Computed values

Within RPBE//r2SCAN+rVV10, the reaction Si-H* + Mn(EtCp)2 → Si-Mn(EtCp)* + EtCpH (ligand exchange on a hydrogen-ended surface) on 2×1-reconstructed Si(100) with each dimer atom terminated by one H (surface cell area 1.18 nm²) (remark: not checked against measurements; a higher saddle may lie on the way; a spin crossing wasn't calculated; its electronic state is in doubt; the path was followed in a higher electronic state; the saddle covers only a later part of the step) is found to have an activation barrier from the adsorbed state of 1.94 eV and a ΔE‡_overall, largest rise from any state to a subsequent one, desorption step included of 1.94 eV.